Calculations on Hf(NO3)4 adsorbed on a full inhibitor layer of acetic acid (bound by AcOH + OH* → C2H3O2* + H2O; 3.4 per nm²), less one molecule per cell, on a-SiO2 with a surface OH coverage of 4.1 per nm² (slab cell with a surface area of 1.45 nm²) with r²SCAN+rVV10 (remark: not checked against measurements; one patch of a glass that a learned potential made; the slab has a lower form) yield an adsorption energy of the intact molecule, negative when bound of -1.49 eV.
With r²SCAN+rVV10, we obtain for bis(ethylcyclopentadienyl)ruthenium adsorbed on a full inhibitor layer of acetylacetone (enol) (bound by Hacac + NH2* → C5H7O2* + NH3; 3.4 per nm²), less one molecule per cell, on a-Si3N4 slab terminated by NH2 (4.3 nm⁻²) and NH (4.3 nm⁻²) (slab cell with a surface area of 1.16 nm²) (remark: not checked against measurements; one patch of a glass that a learned potential made; the slab has a lower form) an adsorption energy of the intact molecule, negative when bound of -0.85 eV.
Calculations on MoCl5 adsorbed on a full inhibitor layer of N,N-dimethylaniline (bound by PhNMe2 → C8H10N* + ½ H2; 2.0 per nm²), less one molecule per cell, on clean W(110) surface (slab cell with a surface area of 1.48 nm²) with optB88-vdW//r²SCAN+rVV10 (remark: not checked against measurements) yield an adsorption energy of the intact molecule, negative when bound of -6.27 eV.
Calculations on HfCl4 adsorbed on a full inhibitor layer of benzaldehyde (bound by benzaldehyde → C7H5O* + ½ H2; 2.5 per nm²), less one molecule per cell, on clean Ru(0001) surface (slab cell with a surface area of 1.57 nm²) with optB88-vdW//r²SCAN+rVV10 (remark: not checked against measurements) yield an adsorption energy of the intact molecule, negative when bound of -1.45 eV.
With rev-vdW-DF2//r²SCAN+rVV10, we obtain for MoO2Br2 adsorbed on a full inhibitor layer of acetic acid (bound by AcOH + OH* → C2H3O2* + H2O; 5.4 per nm²) on a-Al2O3 with a surface OH coverage of 7.2 per nm² (slab cell with a surface area of 1.11 nm²) (remark: not checked against measurements; one patch of a glass that a learned potential made; the reference layer relaxed to a lower form; the slab has a lower form) an adsorption energy of the intact molecule, negative when bound of -0.70 eV.